{"formula": "LiPrSn2", "sg": "Cmcm", "xc": "r²SCAN", "number of 5d electrons per praseodymium atom in filled states": 2.2, "praseodymium 5d band centre (filled states only, Fermi level at zero) [eV]": -2.17, "number of 5s electrons per tin atom in filled states": 1.4, "tin 5s band centre (filled states only, Fermi level at zero) [eV]": -7.81, "number of 5p electrons per tin atom in filled states": 3.0, "tin 5p band centre (filled states only, Fermi level at zero) [eV]": -2.74}
{"formula": "Ca3MgIn12", "sg": "P4/mmm, no. 123", "xc": "r²SCAN", "number of 5s electrons per indium atom in filled states": 1.3, "indium 5s band centre (filled states only, Fermi level at zero) [eV]": -5.04, "number of 5p electrons per indium atom in filled states": 2.1, "indium 5p band centre (filled states only, Fermi level at zero) [eV]": -2.90}
{"formula": "Ca2Ir4ZnAs3", "sg": "P-4m2, no. 115", "xc": "r²SCAN", "number of 4p electrons per arsenic atom in filled states": 3.7, "arsenic 4p band centre (filled states only, Fermi level at zero) [eV]": -5.02}
{"formula": "Sr2LaMn3O9", "sg": "C2/c", "xc": "r²SCAN+U", "number of 2p electrons per oxygen atom in filled states": 5.0, "oxygen 2p band centre (filled states only, Fermi level at zero) [eV]": -3.37}
{"formula": "C10H11N3O4", "sg": "P-1, no. 2", "xc": "r²SCAN+rVV10", "number of 2p electrons per nitrogen atom in filled states": 3.5, "occupied N 2p band center relative to the valence band maximum [eV]": -5.53}
{"formula": "LaNi6In6", "sg": "Immm, no. 71", "xc": "r²SCAN", "number of 5s electrons per indium atom in filled states": 1.1, "indium 5s band centre (filled states only, Fermi level at zero) [eV]": -5.82, "number of 5p electrons per indium atom in filled states": 2.2, "indium 5p band centre (filled states only, Fermi level at zero) [eV]": -3.43}
{"formula": "RbKPtP2", "sg": "Cmcm, no. 63", "xc": "r²SCAN+rVV10", "number of 4p electrons per rubidium atom in filled states": 6.0, "occupied Rb 4p band center relative to the valence band maximum [eV]": -12.60, "number of 3p electrons per potassium atom in filled states": 6.0, "occupied K 3p band center relative to the valence band maximum [eV]": -15.55, "number of 5d electrons per platinum atom in filled states": 9.0, "occupied Pt 5d band center relative to the valence band maximum [eV]": -3.35}
{"formula": "LiIn2PaSe4", "sg": "P2/m, no. 10", "xc": "r²SCAN+rVV10", "number of 4p electrons per selenium atom in filled states": 4.4, "occupied Se 4p band center relative to the valence band maximum [eV]": -2.76}